Simulation summary

Q: What does DFT-r2SCAN give for a Va_Ir (q = 0) center in tetragonal SnIr₂Ba₂Si (No. 99) (24-atom cell, chemical potentials of the pure elements) (remark: doubtful: it includes the strain energy of another functional's geometry)?
A: The formation energy is 1.21 eV.

Task: estimate the PET-OMat-S (machine-learned potential) result for an Yᵢ (q = 0) center in tetragonal ScY₄P₅ (No. 87) (30-atom cell, chemical potentials of the pure elements).
Answer: formation energy 2.44 eV

Q: What does SevenNet-0 (machine-learned potential) give for a neutral H interstitial in Ge2OF4 (Cc) (28-atom cell, from the pure elements) (remark: doubtful: it includes the strain energy of another functional's geometry)?
A: The formation energy is 0.42 eV.

Q: What does r²SCAN+D3(BJ)-ATM give for a Va_Cu (q = 0) center (6-fold site) in monoclinic Al₂Cu₉Sc (No. 12) (36-atom cell, chemical potentials of the pure elements) (remark: doubtful: it includes the strain energy of another functional's geometry)?
A: The formation energy is 0.52 eV.

Q: What does DFT-PBEsol give for a Va_Co (q = 0) center in tetragonal Zn₆PdCo (No. 123) (32-atom cell, chemical potentials of the pure elements)?
A: The formation energy is 0.25 eV.

Task: estimate the DFT-PBEsol result for an Oᵢ (q = 0) center in orthorhombic Ca₂RbCl₅ (No. 71) (32-atom cell, chemical potentials of the pure elements).
Answer: formation energy 0.64 eV

Task: estimate the MACE-MPA-0 (machine-learned potential) result for a Va_S (q = 0) center in B1 NpS (supercell of 32 atoms, under sulfur-rich conditions).
Answer: formation energy 4.76 eV

Q: What does PET-OMat-S (machine-learned potential) give for a Hᵢ (q = 0) center in monoclinic AlTi₂BaO₆ (No. 8) (30-atom cell, chemical potentials of the pure elements)?
A: The formation energy is 0.67 eV.

Q: What does r²SCAN+SOC give for a neutral Ir vacancy (next to 6 Ir and 6 Ru) in Ru4Ir5 (I4/mmm) (27-atom cell, Ru-rich) (remark: doubtful: it includes the strain energy of another functional's geometry)?
A: The formation energy is 2.55 eV.

Task: estimate the DFT-r2SCAN result for a neutral O vacancy (next to 4 Mg and 2 Zn) in Mg3ZnO4 (C2/c) (32-atom cell, from the pure elements).
Answer: formation energy 6.01 eV

Task: estimate the DFT (LDA) result for a N_As (q = 0) center (site 2 of 2) in trigonal Al₂GaN₂As (No. 156) (48-atom cell, chemical potentials of the pure elements) (remark: doubtful: it includes the strain energy of another functional's geometry).
Answer: formation energy -1.87 eV

Q: What does TM give for a Va_In (q = 0) center (site 2 of 7) in rhombohedral In₇NAs₆ (No. 160) (42-atom cell, chemical potentials of the pure elements) (remark: doubtful: it includes the strain energy of another functional's geometry)?
A: The formation energy is 2.09 eV.

Task: estimate the rMS-RPBEl result for an In_Ca (q = 0) center in tetragonal Al₄InAu₃Ca₂ (No. 115) (30-atom cell, chemical potentials of the pure elements) (remark: doubtful: it includes the strain energy of another functional's geometry).
Answer: formation energy 2.30 eV

Task: estimate the r²SCAN+SOC result for a Ga_Ag (q = 0) center in tetragonal GaAgAu₅ (No. 123) (28-atom cell, chemical potentials of the pure elements) (remark: doubtful: it includes the strain energy of another functional's geometry).
Answer: formation energy 0.14 eV

Q: What does MACE-MPA-0 (machine-learned potential) give for a Srᵢ (q = 0) center in tetragonal NiPt₄Sr₂Ge₃ (No. 115) (30-atom cell, chemical potentials of the pure elements)?
A: The formation energy is 1.23 eV.

Task: estimate the DFT-r2SCAN result for a Va_Pt (q = 0) center in tetragonal Ni₂PtMo (No. 139) (32-atom cell, chemical potentials of the pure elements).
Answer: formation energy 2.42 eV